Computed values

GaAlSbAs in Pmm2, no. 25 by DFT-PBEsol (remark: doubtful: the gap is so narrow that the bands may be crossed or inverted) -> calculated energy gap 0.11 eV
Pt2AuTe6 in P-31m, no. 162 by LDA (VWN) -> calculated energy gap 0.00 eV